DFT results

compound & case & method & result \\
\hline
Bi_3 cluster on monolayer MoS$_{2}$ & lowest-energy 2D structure, lying flat & r²SCAN+rVV10 & shortest Bi-Bi distance in the cluster 2.87 Å; closest contact with a surface S atom 3.27 Å; q$_{B}$(cluster) 0.30 e; cluster net spin magnetic moment from Hirshfeld analysis 0.7 μ_B; cluster adhesion energy referenced to the unrelaxed gas-phase cluster in its supported shape (positive means bound) 0.68 eV \\
Bi4 cluster on Ta(110) & lowest-energy 2D structure, lying flat & r²SCAN+rVV10 & shortest Bi-Bi distance in the cluster 3.23 Å; closest contact with a surface Ta atom 2.86 Å; q$_{B}$(cluster) -1.50 e; cluster net spin magnetic moment from Hirshfeld analysis 0.0 μ_B; cluster adhesion energy referenced to the unrelaxed gas-phase cluster in its supported shape (positive means bound) 12.98 eV \\
Bi3 cluster on Cu(100) & lowest-energy 2D structure, lying flat & r²SCAN+rVV10 & shortest Bi-Bi distance in the cluster 3.10 Å; closest contact with a surface Cu atom 2.63 Å; q$_{B}$(cluster) 0.24 e; cluster net spin magnetic moment from Hirshfeld analysis 0.0 μ_B; cluster adhesion energy referenced to the unrelaxed gas-phase cluster in its supported shape (positive means bound) 7.82 eV \\
graphene with an adsorbed Bi_4 cluster & lowest-energy 2D structure, lying flat & r²SCAN+rVV10 & shortest Bi-Bi distance in the cluster 2.93 Å; closest contact with a surface C atom 3.55 Å; q$_{B}$(cluster) 0.07 e; cluster net spin magnetic moment from Hirshfeld analysis 0.0 μ_B; cluster adhesion energy referenced to the unrelaxed gas-phase cluster in its supported shape (positive means bound) 0.61 eV \\
Bi_4/θ-TaN(0001)-Ta (clean surface, Ta-terminated) & lowest-energy 2D structure, lying flat & PBEsol & shortest Bi-Bi distance in the cluster 3.44 Å; closest contact with a surface Ta atom 2.90 Å; q$_{B}$(cluster) -1.27 e; cluster net spin magnetic moment from Hirshfeld analysis 0.0 μ_B; cluster adhesion energy referenced to the unrelaxed gas-phase cluster in its supported shape (positive means bound) 15.85 eV \\